Within r2SCAN0, AlInSc₂O₆ (#146) (R3 chemical order, 100% hetero-pairs) (remark: doubtful: it includes the strain energy of another functional's geometry) is found to have a relative energy vs. the R3 ordering with 54% heteroatomic pairs of 7.305 meV per atom.
Ga₂InScO₆ (#146) (R3 chemical order, 100% hetero-pairs) was studied in DFT-LDA (remark: doubtful: it includes the strain energy of another functional's geometry), where its relative energy vs. the R3 ordering with 54% heteroatomic pairs equals -7.507 meV per atom.
Within GGA-PBE, Sc2InGaO6 (R3) (R3 order with 100% unlike pairs) is found to have a relative energy vs. the R3 ordering with 54% heteroatomic pairs of 5.434 meV per atom.
Within GGA-PBEsol, AlGa₂InO₆ (#146) (R3 chemical order, 77% hetero-pairs) (remark: doubtful: it includes the strain energy of another functional's geometry) is found to have a relative energy vs. the R3 ordering with 54% heteroatomic pairs of 12.69 meV per atom.